DFT results

Crystal, Method, Calculated band gap of the bottom layer [eV], Calculated band gap of the top layer [eV]
MoSi2N4/BiClTe vdW heterojunction, HSE06 with a spin-orbit shift, 1.337, 2.396